When Ge3HfTi2O9 (space group Cmmm) (2 GPa) is calculated with DFT-PBEsol, the calculated direct gap Eg,dir is 2.144 eV.
When a sheet of Ti4SeS7 (-0.75% uniaxial strain along a shortest lattice vector) is calculated with GFN1-xTB (tight binding) (remark: doubtful: the cells may differ in a second way, such as a distortion that only some of them made, so their differences needn't come from the stated change), the calculated direct gap Eg,dir is 0.432 eV.
We ran vdW-DF-cx on TiWO5 (space group I4mm) (12 GPa) and found that its calculated direct gap Eg,dir is 0.875 eV.
We ran DFT-PBEsol on ordered Sc0.75Al0.25N (space group Pmmm) and found that its calculated direct gap Eg,dir is 0.198 eV.